amorphous SiO2 film surface with an areal OH density of 4.1/nm², (3-aminopropyl)triethoxysilane adsorbed, 1.45 nm² cell, gas at 10 Pa by transition-state theory on HSE06-D3(BJ)//r2SCAN+rVV10 (remark: not checked against measurements; one patch of a glass that a learned potential made; the slab has a lower form) → log10 of the equilibrium site occupancy (fraction of sites) by the intact molecule at 250 °C, neglecting reactions -0.9
clean W(110) surface, bis(tert-butylimido)bis(dimethylamido)molybdenum adsorbed on a full inhibitor layer of acetic acid (bound by AcOH → C2H3O2* + ½ H2; 7.4 per nm²), 1.48 nm² cell, gas at 10 Pa by transition-state theory on optB88-vdW//r2SCAN+rVV10 (remark: not checked against measurements; with estimated vibrations) → log10 of the equilibrium site occupancy (fraction of sites) by the intact molecule at 250 °C, neglecting reactions -8.1